Computed values

* tungsten mononitride (#194): r2SCAN meta-GGA density of states N(E) averaged over approximately EF ± 0.2 eV 0.390 states/eV per atom, average band velocity magnitude at EF 8.271 10⁵ m/s
* Ba2TiMnO6 (#225): GGA-PBEsol (remark: not the ground state) Voigt-Reuss-Hill Poisson ratio ν_VRH 0.235, longitudinal sound velocity vl (polycrystalline) 7.164 km s⁻¹, polycrystalline transverse sound velocity 4.219 km s⁻¹, elastic Debye temperature θD 607.5 K